Relaxed structures from a DFT study of interstitial O near the interface of amorphous Al2O3 on amorphous In3GaZn2O8

They can include metastable forms and reference structures, such as a clean host or a free molecule. Learned potentials proposed many of the starting structures, and made any amorphous part.

A periodic cell (Al52Ga10In30O159Zn20), relaxed in HSE06:
271
Lattice="11 0 0 0 11 0 0 0 26.1985" pbc="T T T"
O 7.544 9.47 0.236
O 0.332 10.067 0.198
In 8.252 3.528 0.38
O 5.541 7.188 0.608
In 2.588 3.746 0.651
Zn 6.929 0.229 0.785
Zn 3.603 0.337 0.757
O 9.254 5.166 1.017
Ga 5.747 5.304 1.033
O 6.002 3.197 1.128
In 3.47 7.464 1.081
O 1.318 7.718 1.128
In 9.392 9.097 1.059
O 3.877 5.217 1.412
In 0.106 6.018 1.393
Zn 0.063 2.402 1.603
O 9.189 2.255 1.694
O 3.277 9.671 1.736
O 3.311 2.023 1.921
Zn 1.338 9.716 1.941
O 1.066 3.953 2.265
O 5.871 0.125 2.423
O 9.476 7.49 2.38
O 0.874 0.786 2.575
O 8.872 10.492 2.576
O 6.542 5.663 2.74
Zn 8.482 5.723 2.713
In 5.373 2.127 2.76
O 3.921 7.258 3.137
Zn 4.13 5.155 3.415
Ga 10.336 0.079 3.507
Ga 2.36 1.524 3.479
Zn 8.881 2.698 3.525
O 0.577 6.483 3.589
O 0.263 9.432 3.632
In 4.266 9.428 3.567
O 7.169 1.951 3.949
O 9.451 4.481 4.008
Ga 10.218 7.726 4.087
In 7.266 10.694 4.141
O 4.739 3.489 4.181
O 6.139 8.928 4.199
O 3.521 0.316 4.295
In 0.657 4.414 4.295
Zn 2.32 7.077 4.27
O 10.041 1.475 4.614
In 6.439 6.892 4.556
O 2.671 5.244 4.827
O 1.777 2.554 4.897
O 8.549 7.134 4.965
O 2.934 8.671 5.219
Zn 1.188 9.48 5.387
In 6.311 2.867 5.617
O 8.832 10.174 5.579
O 6.874 4.976 5.66
O 10.844 8.083 5.876
Zn 4.342 0.477 6.039
O 6.363 0.492 6
In 8.967 4.958 6.038
In 3.107 3.856 6.221
O 5.165 6.894 6.221
O 0.113 4.837 6.271
In 9.148 1.046 6.481
Zn 1.162 1.575 6.55
O 4.513 2.36 6.613
O 8.107 2.936 6.764
In 8.886 8.395 6.789
O 1.17 10.634 6.885
Zn 0.373 6.555 7.048
In 3.879 8.194 7.079
Zn 5.865 5.444 7.288
O 10.591 2.012 7.51
O 9.344 6.409 7.608
O 4.355 10.222 7.582
O 2.117 2.814 7.778
O 1.769 7.733 7.871
O 7.182 8.742 7.905
O 4.159 4.686 8.043
In 6.456 10.753 8.003
Ga 0.912 9.44 8.229
O 8.364 0.547 8.411
In 4.005 2.489 8.696
O 10.163 9.13 8.804
In 7.791 2.772 8.869
O 6.805 4.838 8.913
O 5.97 1.7 8.974
In 0.342 3.001 9.13
O 4.416 7.9 9.137
Zn 8.655 5.562 9.207
O 9.427 3.835 9.718
In 6.55 8.02 9.737
Zn 2.183 7.499 9.844
O 1.828 9.593 9.835
In 3.957 9.995 9.78
O 3.324 0.954 9.903
In 4.687 5.263 9.993
In 9.302 0.102 10.184
O 6.076 10.025 10.2
O 10.935 1.274 10.336
O 1.73 3.831 10.419
O 8.446 7.158 10.377
Ga 10.077 8.05 10.357
Zn 1.601 0.439 10.649
O 4.53 3.293 10.695
O 0.444 6.906 10.65
O 7.985 1.68 10.915
Zn 5.933 1.813 10.974
O 3.152 6.356 11.066
O 5.957 6.476 11.129
O 9.835 9.527 11.528
Ga 2.909 2.922 11.597
In 1.317 5.379 11.901
O 3.782 9.44 11.938
In 9.154 2.905 12.064
Zn 7.773 6.267 12.086
O 2.13 1.397 12.288
In 4.53 7.436 12.332
Zn 5.705 10.228 12.287
O 10.77 3.99 12.535
O 5.429 1.05 12.625
O 7.825 4.461 12.714
O 6.362 8.512 12.792
O 2.853 4.225 12.863
O 9.213 7.35 13.186
Ga 10.08 9.064 13.308
O 10.076 1.335 13.376
Ga 0.904 1.467 13.63
In 2.614 9.48 13.675
O 0.742 8.456 13.784
O 0.856 5.722 14.022
O 3.499 7.566 14.036
O 5.492 3.512 14.217
O 8.27 6.973 14.223
Ga 5.926 1.631 14.291
Al 7.185 4.032 14.303
Al 10.998 4.232 14.256
O 7.7 2.311 14.434
Zn 3.76 4.263 14.478
O 1.448 10.971 14.547
In 7.035 8.713 14.719
O 1.013 2.892 14.776
O 9.321 9.844 14.793
O 6.352 10.669 14.823
Al 0.737 7.132 14.987
In 9.179 1.1 15.29
O 9.592 4.42 15.293
O 7.135 5.329 15.541
Al 8.876 5.99 15.837
O 3.107 9.385 15.762
O 4.03 5.745 15.908
O 10.21 7.279 15.893
Al 3.652 7.622 15.88
O 5.631 7.652 15.992
O 5.288 1.565 16.117
O 1.937 6.902 16.222
O 3.025 3.52 16.33
Al 9.742 8.946 16.339
Al 1.851 10.527 16.27
Al 6.207 0.115 16.53
Al 5.693 5.823 16.506
Al 1.25 2.65 16.573
O 10.423 2.097 16.716
Al 2.385 5.213 16.72
O 8.045 8.542 16.687
O 7.932 0.406 16.883
O 2.067 1.134 16.898
O 0.274 9.755 16.906
O 0.7 4.364 17.028
Al 4.535 2.87 17.055
Al 9.793 3.735 17.213
O 5.639 4.205 17.418
O 8.882 5.297 17.549
O 5.505 9.813 17.462
Al 6.528 8.251 17.556
O 8.055 2.964 17.741
O 3.843 7.743 17.886
O 6.591 6.435 18.013
Al 7.284 4.521 18.086
O 2.578 10.26 18.231
Al 7.946 1.35 18.374
Al 4.06 9.396 18.358
O 4.14 2.035 18.527
O 2.545 5.331 18.47
Al 2.506 1.134 18.744
Al 0.813 9.659 18.654
O 1.425 2.615 18.765
Al 2.673 6.987 18.968
O 6.456 0.689 19.115
O 10.208 3.575 19.099
Al 1.075 4.416 19.056
O 1.305 8.048 19.161
O 6.805 8.554 19.301
O 10.133 9.155 19.262
O 9.318 0.98 19.411
O 0.776 0.264 19.52
Al 10.869 1.935 19.492
O 0.05 5.819 19.454
Al 7.206 6.823 19.732
O 7.492 4.788 19.867
Al 9.432 5.089 19.895
Al 10.641 7.494 19.909
Al 5.044 1.585 19.995
O 8.918 6.858 20.048
O 4.506 9.399 20.144
Al 6.355 10.033 20.284
Al 9.462 10.423 20.252
O 3.29 0.907 20.459
O 3.411 6.828 20.56
O 1.819 4.354 20.897
O 5.915 6.427 20.904
O 5.895 2.874 20.982
O 7.95 10.274 21.051
O 0.435 1.953 21.238
Al 6.128 4.67 21.316
Al 4.813 7.81 21.296
Al 0.952 0.242 21.421
O 5.556 0.41 21.361
O 2.038 9.845 21.539
Al 3.756 10.493 21.489
O 9.824 4.668 21.59
Al 2.924 5.532 21.64
O 0.123 7.481 21.622
O 10.402 10.465 21.716
O 6.143 8.845 21.969
Al 1.352 3.137 22.075
O 4.338 4.61 22.219
Al 6.5 1.716 22.303
Al 1.671 8.187 22.378
Al 0.081 5.789 22.482
O 3.602 8.32 22.579
Al 7.537 9.625 22.636
O 8.156 2.329 22.686
O 7.164 4.878 22.831
O 1.855 6.34 22.791
O 2.731 2.456 23.018
Al 8.819 4.149 22.958
O 0.603 4.077 23.32
O 3.96 10.949 23.282
O 0.995 0.453 23.416
O 8.956 8.939 23.445
Al 10.434 10.035 23.403
O 7.001 0.117 23.546
Al 4.124 3.424 23.513
O 5.562 2.403 23.686
O 9.77 5.914 23.721
Al 2.626 0.889 23.864
O 0.718 8.841 23.853
O 4.978 6.47 24.09
Al 8.545 1.549 24.247
Al 6.522 5.786 24.225
Al 4.106 7.933 24.204
Al 5.39 10.825 24.326
Al 9.213 7.411 24.38
O 9.814 0.343 24.55
O 9.333 3.382 24.593
O 7.521 7.145 24.818
O 5.344 9.126 24.812
Al 0.07 3.834 24.954
Al 0.515 0.6 25.337
O 3.998 3.395 25.301
O 2.782 8.056 25.34
O 2.333 0.61 25.538
O 7.449 1.803 25.632
Al 5.672 2.584 25.581
O 6.584 4.65 25.584
Al 0.982 8.418 25.607
O 5.178 0.767 25.822
O 0.441 2.316 25.844
O 10.227 7.781 25.77
Al 6.507 8.226 25.802
O 1.017 4.923 25.971

A periodic cell (Al52Ga10In30O159Zn20), relaxed in HSE06:
271
Lattice="11 0 0 0 11 0 0 0 26.1985" pbc="T T T"
O 7.535 9.469 0.232
O 0.331 10.06 0.194
In 8.247 3.537 0.373
In 2.572 3.733 0.648
O 5.529 7.18 0.612
Zn 6.951 0.236 0.798
Zn 3.61 0.326 0.763
O 9.244 5.173 1.021
Ga 5.731 5.293 1.036
O 5.983 3.196 1.131
In 3.459 7.452 1.087
O 1.307 7.706 1.136
In 9.383 9.092 1.052
O 3.858 5.21 1.407
In 0.101 6.002 1.411
Zn 0.05 2.403 1.608
O 9.177 2.264 1.687
O 3.264 9.66 1.735
O 3.293 2.022 1.914
Zn 1.326 9.717 1.938
O 1.048 3.955 2.28
O 5.851 0.131 2.413
O 9.448 7.493 2.379
O 8.845 10.512 2.534
O 0.855 0.777 2.563
O 6.523 5.651 2.738
Zn 8.462 5.728 2.715
In 5.349 2.13 2.762
O 3.907 7.239 3.145
Zn 4.087 5.14 3.406
Ga 10.303 0.074 3.49
Ga 2.335 1.522 3.467
Zn 8.859 2.717 3.512
O 0.545 6.477 3.603
O 0.23 9.426 3.614
In 4.24 9.422 3.568
O 7.153 1.961 3.933
O 9.425 4.492 4.021
Ga 10.182 7.723 4.083
In 7.234 10.693 4.119
O 4.704 3.485 4.188
O 6.114 8.922 4.183
O 3.503 0.318 4.277
In 0.621 4.405 4.322
Zn 2.294 7.067 4.266
In 6.385 6.881 4.543
O 10.036 1.492 4.579
O 2.633 5.239 4.828
O 1.764 2.547 4.891
O 8.501 7.122 4.955
O 2.906 8.666 5.201
Zn 1.147 9.457 5.363
O 8.83 10.165 5.499
In 6.307 2.859 5.615
O 6.827 4.971 5.656
O 10.79 8.083 5.873
Zn 4.32 0.49 6.018
O 6.339 0.497 5.974
In 8.92 4.977 6.053
In 3.125 3.851 6.199
O 5.134 6.916 6.231
O 0.062 4.821 6.307
In 9.136 1.043 6.423
Zn 1.196 1.531 6.524
O 4.516 2.361 6.618
O 8.128 2.943 6.734
In 8.814 8.399 6.746
O 1.224 10.598 6.859
Zn 0.302 6.557 7.067
In 3.838 8.231 7.067
Zn 5.833 5.455 7.285
O 10.63 1.828 7.539
O 9.281 6.438 7.628
O 4.31 10.268 7.577
O 2.12 2.82 7.741
O 1.707 7.736 7.861
O 7.122 8.779 7.865
In 6.394 10.81 8.017
O 4.137 4.685 8.05
Ga 0.891 9.445 8.215
O 8.335 0.514 8.297
In 4.023 2.499 8.709
In 7.798 2.747 8.84
O 10.136 9.181 8.83
O 6.782 4.853 8.893
O 5.968 1.742 8.997
In 0.37 3.02 9.018
O 4.295 7.959 9.124
Zn 8.607 5.572 9.275
O 9.473 3.826 9.575
In 6.47 8.043 9.664
Zn 2.179 7.483 9.808
O 1.76 9.633 9.838
In 3.881 10.069 9.781
O 3.198 1.02 9.892
In 4.711 5.249 9.996
In 9.32 10.99 10.029
O 5.992 10.023 10.183
O 10.825 1.356 10.402
O 1.683 3.779 10.433
O 8.415 7.216 10.392
Ga 10.077 8.05 10.377
O 0.432 6.887 10.625
Zn 1.497 0.46 10.671
O 4.524 3.307 10.718
O 8.036 1.511 10.791
O 3.113 6.317 11.046
O 5.893 6.567 11.068
Zn 6.146 2.163 11.173
O 9.83 9.514 11.539
Ga 2.899 2.874 11.577
In 9.445 2.661 11.772
O 7.581 3.793 11.889
In 1.292 5.345 11.889
O 3.698 9.496 11.941
Zn 7.64 6.769 12.208
Zn 5.65 10.296 12.244
O 2.103 1.369 12.303
In 4.417 7.477 12.279
O 10.65 4.073 12.529
O 5.481 1.132 12.646
O 6.204 8.517 12.789
O 2.821 4.174 12.864
O 7.634 4.871 12.856
Ga 9.937 9.032 13.344
O 10.112 1.342 13.378
O 8.657 7.702 13.584
Ga 0.925 1.45 13.681
In 2.524 9.461 13.674
O 0.634 8.432 13.779
O 0.805 5.709 14.016
O 3.404 7.542 14.014
Al 10.927 4.227 14.247
Ga 5.982 1.686 14.309
O 5.539 3.591 14.336
Al 7.235 4.101 14.418
Zn 3.774 4.309 14.444
O 7.731 2.396 14.541
O 1.456 10.969 14.597
In 7.098 8.703 14.651
O 0.975 2.912 14.783
O 6.449 10.675 14.794
O 9.443 9.978 14.881
Al 0.726 7.118 14.978
In 9.197 1.103 15.294
O 9.571 4.438 15.361
O 7.255 5.572 15.473
O 3.114 9.377 15.753
O 4.056 5.772 15.907
O 10.185 7.272 15.897
Al 3.647 7.628 15.858
Al 8.946 5.983 16.043
O 5.644 7.691 15.963
O 5.296 1.543 16.099
O 1.926 6.89 16.216
O 3.037 3.537 16.313
Al 9.773 8.985 16.347
Al 1.885 10.526 16.306
Al 6.237 0.099 16.49
Al 5.739 5.88 16.472
Al 1.259 2.66 16.572
O 8.075 8.498 16.647
O 10.44 2.082 16.746
Al 2.4 5.217 16.724
O 7.94 0.399 16.908
O 2.095 1.153 16.902
O 0.32 9.732 16.943
Al 4.565 2.883 17.007
O 0.707 4.358 17.064
Al 9.803 3.681 17.284
O 5.714 4.218 17.308
Al 6.549 8.273 17.532
O 5.523 9.826 17.452
O 8.899 5.258 17.668
O 8.06 2.951 17.794
O 3.853 7.75 17.881
O 6.608 6.446 18.01
Al 7.27 4.497 18.148
O 2.606 10.275 18.23
Al 7.953 1.323 18.399
Al 4.085 9.4 18.357
O 4.184 2.088 18.513
O 2.566 5.334 18.474
Al 2.549 1.16 18.736
Al 0.84 9.658 18.682
O 1.447 2.613 18.791
Al 2.696 6.99 18.974
O 6.466 0.68 19.148
O 10.226 3.555 19.137
Al 1.096 4.415 19.069
O 1.329 8.048 19.186
O 6.826 8.573 19.285
O 10.149 9.148 19.273
O 9.336 0.966 19.427
O 0.794 0.255 19.546
Al 10.894 1.916 19.514
O 0.059 5.817 19.456
Al 7.21 6.847 19.737
O 7.477 4.789 19.901
Al 9.44 5.091 19.898
Al 10.655 7.491 19.92
Al 5.064 1.598 19.991
O 8.923 6.858 20.05
O 4.52 9.402 20.148
Al 6.366 10.042 20.291
Al 9.475 10.41 20.266
O 3.333 0.919 20.43
O 3.424 6.826 20.568
O 1.828 4.356 20.905
O 5.922 6.444 20.909
O 5.9 2.883 20.988
O 7.961 10.266 21.063
O 0.445 1.946 21.259
Al 6.128 4.683 21.333
Al 4.814 7.818 21.308
Al 0.95 0.236 21.45
O 5.566 0.416 21.378
Al 3.777 10.516 21.485
O 9.826 4.674 21.597
O 0.13 7.481 21.632
O 2.061 9.86 21.55
Al 2.929 5.536 21.65
O 10.408 10.449 21.734
O 6.146 8.851 21.976
Al 1.359 3.139 22.084
O 4.343 4.614 22.225
Al 6.5 1.725 22.309
Al 1.679 8.191 22.388
Al 0.084 5.79 22.494
O 3.602 8.311 22.59
Al 7.54 9.625 22.647
O 8.158 2.328 22.691
O 7.167 4.882 22.841
O 1.858 6.34 22.8
O 2.738 2.451 23.018
Al 8.821 4.149 22.964
O 0.607 4.078 23.326
O 3.967 10.952 23.286
O 1 0.451 23.43
Al 10.43 10.024 23.421
Al 4.125 3.425 23.518
O 8.954 8.931 23.456
O 7.01 0.117 23.562
O 5.566 2.409 23.692
O 9.77 5.911 23.729
Al 2.632 0.887 23.875
O 0.722 8.838 23.859
O 4.974 6.463 24.096
Al 6.519 5.783 24.236
Al 4.102 7.924 24.215
Al 8.535 1.537 24.252
Al 5.394 10.819 24.334
Al 9.206 7.403 24.389
O 9.813 0.34 24.557
O 9.333 3.381 24.596
O 7.516 7.141 24.828
O 5.338 9.12 24.816
Al 0.067 3.832 24.958
Al 0.519 0.597 25.343
O 3.991 3.391 25.302
O 2.775 8.045 25.347
O 2.337 0.608 25.547
O 7.445 1.804 25.639
Al 5.665 2.578 25.587
O 6.579 4.646 25.59
Al 0.978 8.409 25.613
O 5.176 0.765 25.824
O 0.445 2.315 25.849
O 10.223 7.779 25.771
Al 6.498 8.221 25.811
O 1.009 4.92 25.978

A periodic cell (Al52Ga10In30O159Zn20, charge -1, net moment 1 μB), relaxed in HSE06:
271
Lattice="11 0 0 0 11 0 0 0 26.1985" pbc="T T T"
O 7.526 9.462 0.243
O 0.33 10.061 0.206
In 8.239 3.525 0.39
In 2.565 3.764 0.643
O 5.528 7.183 0.613
Zn 6.917 0.227 0.796
Zn 3.571 0.356 0.763
O 9.233 5.173 1.027
Ga 5.73 5.295 1.043
O 5.963 3.187 1.133
In 3.461 7.469 1.095
O 1.308 7.705 1.136
In 9.371 9.09 1.089
O 3.855 5.23 1.403
In 0.098 6.002 1.437
Zn 0.052 2.439 1.624
O 9.179 2.276 1.714
O 3.248 9.685 1.735
O 3.267 2.059 1.895
Zn 1.311 9.7 1.97
O 1.031 4.013 2.289
O 5.852 0.136 2.417
O 9.472 7.49 2.407
O 0.856 0.809 2.588
O 8.856 10.51 2.575
O 6.525 5.669 2.738
Zn 8.462 5.741 2.731
In 5.33 2.127 2.78
O 3.926 7.269 3.148
Zn 4.101 5.178 3.411
Ga 10.322 0.089 3.518
Ga 2.335 1.58 3.477
Zn 8.869 2.726 3.547
O 0.572 6.531 3.634
In 4.259 9.491 3.555
O 0.235 9.442 3.656
O 7.145 1.982 3.943
O 9.437 4.511 4.037
Ga 10.179 7.737 4.144
O 3.59 0.439 4.244
O 4.713 3.519 4.168
O 6.12 8.963 4.19
In 7.25 10.726 4.16
Zn 2.327 7.133 4.31
In 0.635 4.487 4.362
O 10.009 1.481 4.622
In 6.391 6.922 4.555
O 2.666 5.295 4.842
O 1.751 2.619 4.883
O 8.49 7.165 4.967
O 2.947 8.775 5.166
Zn 1.145 9.434 5.447
In 6.307 2.915 5.62
O 8.787 10.185 5.598
O 6.814 5.018 5.662
O 10.76 8.096 5.939
O 6.364 0.535 6.009
Zn 4.342 0.563 6.027
In 8.924 5.01 6.062
In 3.111 3.929 6.243
O 0.074 4.93 6.342
O 5.183 7.005 6.274
In 9.112 1.067 6.491
Zn 1.147 1.619 6.508
O 4.514 2.439 6.616
O 8.106 2.985 6.76
In 8.79 8.434 6.847
O 1.143 10.706 6.848
In 3.915 8.359 7.081
Zn 5.856 5.52 7.318
Zn 0.264 6.619 7.294
O 10.582 2.029 7.495
O 9.174 6.446 7.614
O 4.313 10.376 7.59
O 2.113 2.85 7.747
O 1.832 7.947 7.698
In 6.424 10.792 8.041
O 4.136 4.756 8.059
O 7.16 8.796 8.093
Ga 0.905 9.549 8.233
O 8.346 0.608 8.41
In 3.998 2.532 8.704
O 10.145 9.293 8.832
O 5.953 1.748 8.946
In 7.794 2.8 8.886
O 6.796 4.795 8.902
In 0.341 3.061 9.059
O 4.295 8.114 9.195
Zn 8.554 5.642 9.27
O 0.438 6.816 9.55
Zn 2.347 7.517 9.626
O 9.453 3.902 9.745
O 1.768 9.686 9.867
In 3.914 10.12 9.876
O 3.231 1.075 9.971
In 4.755 5.219 10.017
In 6.609 8.227 10.079
In 9.321 0.07 10.161
O 6.02 10.259 10.226
Ga 10.207 8.034 10.328
O 10.845 1.416 10.401
O 1.748 3.747 10.397
O 8.494 7.24 10.43
Zn 1.486 0.484 10.687
O 4.559 3.278 10.698
Zn 6.009 1.603 10.931
O 8.023 1.694 10.897
O 3.058 6.383 11.024
O 5.857 6.535 11.049
O 9.945 9.527 11.547
Ga 2.957 2.823 11.576
O 10.807 6.771 11.718
In 1.366 5.319 11.752
In 9.381 2.931 11.89
O 3.702 9.529 12.031
Zn 8.769 6.257 12.205
O 2.1 1.364 12.331
In 4.462 7.474 12.265
O 8.118 4.523 12.63
O 6.244 8.589 12.614
O 5.347 1.253 12.693
O 10.904 4.109 12.661
O 2.854 4.189 12.823
Zn 5.494 10.355 12.789
O 10.055 1.401 13.32
Ga 10.02 8.947 13.326
O 8.773 7.603 13.601
Ga 0.871 1.393 13.654
In 2.475 9.369 13.682
O 0.664 8.264 13.896
O 3.454 7.492 14.023
Ga 5.903 2.082 14.206
O 5.702 3.926 14.185
Al 7.558 4.22 14.277
Zn 3.866 4.558 14.316
Al 0.067 4.182 14.391
O 7.711 2.423 14.494
In 7.112 8.476 14.524
O 1.349 10.872 14.556
O 6.34 10.418 14.66
O 1.198 5.443 14.796
O 9.474 9.944 14.83
O 0.928 2.745 14.861
In 9.153 1.076 15.225
O 9.485 4.476 15.151
Al 0.784 7.085 15.203
O 7.298 5.662 15.395
O 3.143 9.402 15.724
O 5.237 1.581 15.912
O 4.024 5.762 15.883
Al 3.69 7.647 15.887
O 5.635 7.655 15.916
Al 8.96 5.947 16.049
O 10.198 7.23 16
Al 6.132 0.056 16.261
O 2.96 3.509 16.319
Al 9.744 8.965 16.316
Al 1.841 10.477 16.264
Al 5.748 5.827 16.389
Al 2.253 5.206 16.539
O 1.992 7.075 16.452
Al 1.229 2.589 16.63
O 8.053 8.481 16.598
O 7.805 0.398 16.776
O 10.351 1.993 16.769
O 2.075 1.078 16.895
O 0.297 9.694 16.936
Al 4.489 2.863 16.958
O 0.551 4.254 17.114
O 5.702 4.168 17.224
Al 9.753 3.553 17.409
O 5.5 9.854 17.384
Al 6.517 8.269 17.471
O 8.867 5.143 17.625
O 8.003 2.874 17.842
O 3.966 7.743 17.895
O 6.606 6.399 17.955
Al 7.224 4.439 18.128
O 2.592 10.213 18.241
Al 7.898 1.212 18.335
O 2.492 5.288 18.349
Al 4.108 9.402 18.351
O 4.195 2.003 18.453
Al 2.536 1.091 18.717
Al 0.829 9.597 18.671
O 1.408 2.541 18.758
Al 2.685 6.947 18.831
Al 1.079 4.371 19.026
O 6.459 0.606 19.181
O 10.164 3.467 19.213
O 1.313 7.986 19.173
O 6.792 8.549 19.236
O 10.137 9.087 19.266
O 9.306 0.861 19.36
Al 10.861 1.834 19.514
O 0.016 5.744 19.461
O 0.776 0.192 19.551
Al 7.179 6.817 19.679
O 7.442 4.75 19.881
Al 9.399 5.038 19.921
Al 10.641 7.431 19.898
Al 5.059 1.554 19.967
O 8.892 6.811 20.012
O 4.513 9.392 20.145
Al 6.356 10.005 20.287
Al 9.455 10.341 20.257
O 3.327 0.895 20.408
O 3.402 6.782 20.474
O 1.828 4.293 20.854
O 5.903 6.419 20.873
O 5.871 2.856 20.972
O 7.947 10.208 21.067
O 0.431 1.899 21.253
Al 6.1 4.663 21.314
Al 4.777 7.783 21.254
Al 0.929 0.189 21.448
O 5.543 0.391 21.393
Al 3.77 10.501 21.478
O 9.78 4.659 21.622
Al 2.905 5.51 21.574
O 0.09 7.453 21.621
O 2.057 9.831 21.555
O 10.386 10.41 21.731
O 6.118 8.811 21.961
Al 1.344 3.109 22.06
O 4.319 4.602 22.197
Al 6.467 1.708 22.3
Al 1.655 8.152 22.368
Al 0.054 5.768 22.496
O 3.581 8.238 22.564
O 8.128 2.299 22.691
O 1.836 6.295 22.743
Al 7.509 9.585 22.651
O 7.137 4.86 22.835
O 2.725 2.427 23.002
Al 8.777 4.102 22.968
O 0.591 4.045 23.308
O 3.939 10.918 23.288
O 0.976 0.417 23.428
Al 10.413 10 23.424
Al 4.103 3.421 23.503
O 8.933 8.911 23.464
O 6.992 0.09 23.567
O 5.544 2.398 23.685
O 9.782 5.901 23.763
Al 2.607 0.868 23.864
O 0.702 8.8 23.853
O 4.955 6.427 24.118
Al 6.507 5.765 24.238
Al 4.091 7.896 24.199
Al 8.501 1.502 24.253
Al 5.37 10.803 24.333
Al 9.203 7.392 24.408
O 9.793 0.321 24.557
O 9.305 3.365 24.593
O 7.505 7.126 24.826
O 5.333 9.098 24.796
Al 0.043 3.83 24.947
O 3.976 3.397 25.288
O 2.771 8.045 25.341
Al 0.494 0.596 25.353
O 2.311 0.624 25.54
O 7.426 1.791 25.647
Al 5.645 2.577 25.588
O 6.577 4.632 25.594
Al 0.969 8.407 25.62
O 5.15 0.757 25.817
O 10.206 7.791 25.791
Al 6.495 8.214 25.807
O 0.403 2.313 25.853
O 0.989 4.918 25.966
